compound, system, method, remark, result
cubic rocksalt (B1) AlN with 16.7% erbium substitution on the cation sublattice, "fully relaxed, single Al₄₀Er₈N₄₈ SQS", r²SCAN+rVV10, -, effective CN of Al 5.6; mean bond distance of Al to its bonded neighbours 2.051 Å; effective CN of Er 5.8; mean bond distance of Er to its bonded neighbours 2.247 Å; effective CN of N 5.4; mean bond distance of N to its bonded neighbours 2.073 Å
"wz-Al₀.₇₅Sc₀.₂₅N:Ca,Ti with 8.33% Ca and 8.33% Ti as percentages of all cation sites", "fully relaxed, single Al₂₈Sc₁₂Ti₄Ca₄N₄₈ SQS", r²SCAN+rVV10, -, effective CN of Al 3.9; mean bond distance of Al to its bonded neighbours 1.905 Å; effective CN of Ti 3.9; mean bond distance of Ti to its bonded neighbours 1.930 Å; effective CN of Sc 4.0; mean bond distance of Sc to its bonded neighbours 2.092 Å
cubic rocksalt (B1) AlN with 16.7% lutetium substitution on the cation sublattice, "fully relaxed, single Al₄₀Lu₈N₄₈ SQS", r²SCAN+rVV10, -, effective CN of Al 5.8; mean bond distance of Al to its bonded neighbours 2.055 Å; effective CN of Lu 5.9; mean bond distance of Lu to its bonded neighbours 2.210 Å; effective CN of N 5.7; mean bond distance of N to its bonded neighbours 2.074 Å
wurtzite Al0.67Sc0.33N with Ga on 8.33% of the cation sites, "stress-free, one quasi-random Al28Sc16Ga4N48 cell", r²SCAN+rVV10, -, effective CN of Al 4.0; mean bond distance of Al to its bonded neighbours 1.907 Å; effective CN of Sc 4.0; mean bond distance of Sc to its bonded neighbours 2.074 Å; effective CN of Ga 4.0; mean bond distance of Ga to its bonded neighbours 1.959 Å
"cubic rocksalt (B1) AlN with magnesium and molybdenum substituting 12.5% and 4.17% of the cations, respectively", "fully relaxed, single Al₄₀Mg₆Mo₂N₄₈ SQS", r²SCAN+rVV10, -, effective CN of Al 5.9; mean bond distance of Al to its bonded neighbours 2.027 Å; effective CN of Mg 5.9; mean bond distance of Mg to its bonded neighbours 2.114 Å; effective CN of Mo 5.5; mean bond distance of Mo to its bonded neighbours 1.993 Å
wurtzite-structure AlN with 41.7% of its cation sites occupied by Sc, "(0001) film, ε_xx = ε_yy = +3%, single SQS cell (Al₂₈Sc₂₀N₄₈)", r²SCAN+rVV10, -, effective CN of Al 3.9; mean bond distance of Al to its bonded neighbours 1.929 Å; effective CN of Sc 4.3; mean bond distance of Sc to its bonded neighbours 2.115 Å; effective CN of N 3.9; mean bond distance of N to its bonded neighbours 1.987 Å
wurtzite Al₀.₇₅Sc₀.₂₅N with titanium substituted on 12.5% of cation sites and a compensating cation-vacancy concentration of 4.17% of cation sites, "fully relaxed, single Al₂₈Sc₁₂Ti₆N₄₈ SQS", r²SCAN+rVV10, -, effective CN of Al 4.0; mean bond distance of Al to its bonded neighbours 1.899 Å; effective CN of Ti 4.0; mean bond distance of Ti to its bonded neighbours 1.953 Å; effective CN of Sc 4.2; mean bond distance of Sc to its bonded neighbours 2.096 Å
"Sc-alloyed AlN in the layered hexagonal phase (layers held flat, 16.7% Sc on cation sites, ordered in full columns along c)", unstrained Al₄₀Sc₈N₄₈ supercell, r²SCAN+rVV10, -, effective CN of Al 4.5; mean bond distance of Al to its bonded neighbours 1.956 Å; effective CN of Sc 5.0; mean bond distance of Sc to its bonded neighbours 2.095 Å; effective CN of N 4.5; mean bond distance of N to its bonded neighbours 1.975 Å
polar orthorhombic (Pca21) Hf₀.₅Zr₀.₅O₂ with Al on 6.25% of the cation sites and compensating vacancies on 1.56% of the O sites, "(001) film, ε_xx = ε_yy = -3%, single SQS cell (Hf₁₅Zr₁₅Al₂O₆₃)", r²SCAN+rVV10, -, effective CN of Al 5.3; mean bond distance of Al to its bonded neighbours 1.908 Å; effective CN of Hf 6.7; mean bond distance of Hf to its bonded neighbours 2.108 Å; effective CN of Zr 6.6; mean bond distance of Zr to its bonded neighbours 2.115 Å
anatase TiO2 with 2 Al for Ti and 1 Mo for Ti in 8 formula units, "lowest arrangement found, stress-free, space group Cm", r²SCAN+rVV10, not checked against measurements, effective coordination number (ECN) of aluminum 5.9; largest deviation of Al from its ideal lattice site 0.05 Å; average Mo–ligand bond length 1.903 Å; minimum first-shell bond length R_min of Mo 1.878 Å; effective coordination number (ECN) of molybdenum 5.9; largest deviation of Mo from its ideal lattice site 0.07 Å
cubic rocksalt (B1) AlN with 25% chromium substitution on the cation sublattice, "fully relaxed, single Al₃₆Cr₁₂N₄₈ SQS", r²SCAN+rVV10, an electronic state is unsure, effective CN of Al 6.0; mean bond distance of Al to its bonded neighbours 2.027 Å; effective CN of Cr 6.0; mean bond distance of Cr to its bonded neighbours 2.061 Å; effective CN of N 6.0; mean bond distance of N to its bonded neighbours 2.035 Å
Al₀.₇₅Sc₀.₂₅N in the rock-salt (B1) structure with O replacing 6.25% of the anions and 2.08% of the cation sites left vacant for charge compensation, "fully relaxed, single Al₃₅Sc₁₂N₄₅O₃ SQS", r²SCAN+rVV10, -, effective CN of Al 5.9; mean bond distance of Al to its bonded neighbours 2.050 Å; effective CN of Sc 5.9; mean bond distance of Sc to its bonded neighbours 2.144 Å; effective CN of N 5.8; mean bond distance of N to its bonded neighbours 2.069 Å
wurtzite-structure Al₀.₇₅Sc₀.₂₅N with 8.33% of its cation sites occupied by In, "fully relaxed, single Al₃₂Sc₁₂In₄N₄₈ SQS", r²SCAN+rVV10, -, effective CN of Al 4.0; mean bond distance of Al to its bonded neighbours 1.906 Å; effective CN of In 4.0; mean bond distance of In to its bonded neighbours 2.122 Å; effective CN of Sc 4.0; mean bond distance of Sc to its bonded neighbours 2.078 Å
"tetragonal (P42/nmc) ZrO2 with Al on 3.12% of the cation sites, Sc on 3.12% of the cation sites and compensating vacancies on 1.56% of the O sites", "stress-free, one quasi-random Zr30AlScO63 cell", r²SCAN+rVV10, -, effective CN of Al 4.0; mean bond distance of Al to its bonded neighbours 1.827 Å; effective CN of Zr 6.7; mean bond distance of Zr to its bonded neighbours 2.153 Å; effective CN of Sc 6.2; mean bond distance of Sc to its bonded neighbours 2.143 Å
tetragonal (P42/nmc) ZrO2 with Al on 6.25% of the cation sites and compensating vacancies on 1.56% of the O sites, "clamped to the polar phase's (111) plane at 0% biaxial strain, in its own lowest orientation, one quasi-random Zr30Al2O63 cell", r²SCAN+rVV10, -, effective CN of Al 4.0; mean bond distance of Al to its bonded neighbours 1.826 Å; effective CN of Zr 6.4; mean bond distance of Zr to its bonded neighbours 2.142 Å; effective CN of O 3.1; mean bond distance of O to its bonded neighbours 2.114 Å
wurtzite AlN with Mg on 25% of the cation sites and Sn on 25% of the cation sites, "stress-free, one quasi-random Al24Mg12Sn12N48 cell", r²SCAN+rVV10, -, effective CN of Al 3.9; mean bond distance of Al to its bonded neighbours 1.905 Å; effective CN of Mg 3.9; mean bond distance of Mg to its bonded neighbours 2.062 Å; effective CN of Sn 3.9; mean bond distance of Sn to its bonded neighbours 2.054 Å
wurtzite-structure Al₀.₈₃Sc₀.₁₇N with 16.7% of its cation sites occupied by Gd, "fully relaxed, single Al₃₂Sc₈Gd₈N₄₈ SQS", r²SCAN+rVV10, -, effective CN of Al 3.9; mean bond distance of Al to its bonded neighbours 1.916 Å; effective CN of Gd 4.0; mean bond distance of Gd to its bonded neighbours 2.238 Å; effective CN of Sc 4.0; mean bond distance of Sc to its bonded neighbours 2.092 Å
"polar orthorhombic (Pca21) ZrO2 with Al on 6.25% of the cation sites, Ce on 3.12% of the cation sites and compensating vacancies on 1.56% of the O sites", "stress-free, one quasi-random Zr29Al2CeO63 cell", r²SCAN+rVV10, -, effective CN of Al 5.7; mean bond distance of Al to its bonded neighbours 1.957 Å; effective CN of Zr 6.5; mean bond distance of Zr to its bonded neighbours 2.137 Å; effective CN of Ce 5.8; mean bond distance of Ce to its bonded neighbours 2.244 Å
perovskite modification of SmAlO₃, "Pnma (No. 62), relaxed to zero stress", r²SCAN+rVV10, not checked against measurements, effective coordination number (ECN) of aluminum 6; largest deviation of Al from its ideal lattice site 0.00 Å; largest deviation of O from its ideal lattice site 0.35 Å
wurtzite-structure Al₀.₆₇Sc₀.₃₃N with 8.33% of its cation sites occupied by Y, "(0001) film, ε_xx = ε_yy = 0%, single SQS cell (Al₂₈Sc₁₆Y₄N₄₈)", r²SCAN+rVV10, -, effective CN of Al 4.0; mean bond distance of Al to its bonded neighbours 1.915 Å; effective CN of Sc 4.0; mean bond distance of Sc to its bonded neighbours 2.087 Å; effective CN of Y 4.1; mean bond distance of Y to its bonded neighbours 2.215 Å
"Er-doped layered hexagonal AlN (41.7% of cation sites, layers held flat)", "fully relaxed, single Al₂₈Er₂₀N₄₈ SQS", r²SCAN+rVV10, -, effective CN of Al 4.0; mean bond distance of Al to its bonded neighbours 1.970 Å; effective CN of Er 4.7; mean bond distance of Er to its bonded neighbours 2.245 Å; effective CN of N 3.8; mean bond distance of N to its bonded neighbours 2.044 Å
wurtzite Al0.83Sc0.17N with O on 6.25% of the anion sites and compensating vacancies on 2.08% of the cation sites, "stress-free, one quasi-random Al39Sc8N45O3 cell", r²SCAN+rVV10, -, effective CN of Al 4.0; mean bond distance of Al to its bonded neighbours 1.892 Å; effective CN of Sc 4.0; mean bond distance of Sc to its bonded neighbours 2.061 Å; effective CN of N 3.8; mean bond distance of N to its bonded neighbours 1.913 Å
rock salt Al0.67Sc0.33N with Mg on 18.8% of the cation sites and compensating vacancies on 6.25% of the N sites, "stress-free, one quasi-random Al23Sc16Mg9N45 cell", r²SCAN+rVV10, -, effective CN of Al 5.2; mean bond distance of Al to its bonded neighbours 2.031 Å; effective CN of Sc 5.5; mean bond distance of Sc to its bonded neighbours 2.173 Å; effective CN of Mg 5.2; mean bond distance of Mg to its bonded neighbours 2.174 Å
"Gd-doped layered hexagonal Al₀.₈₃Sc₀.₁₇N (8.33% of cation sites, layers held flat)", "fully relaxed, single Al₃₆Sc₈Gd₄N₄₈ SQS", r²SCAN+rVV10, -, effective CN of Al 4.4; mean bond distance of Al to its bonded neighbours 1.970 Å; effective CN of Gd 4.9; mean bond distance of Gd to its bonded neighbours 2.240 Å; effective CN of Sc 4.8; mean bond distance of Sc to its bonded neighbours 2.106 Å